First-principles data

DFT (PBEsol) run on iron silicide (Fe7Si) in I4/mmm, (100) facet, t_film = 5.9 Å finished: density of states within about 0.2 eV of the Fermi level = 1.000 states/eV per atom, spin polarisation near the Fermi level = -22.97 %, largest spin moment on one atom = 2.554 μB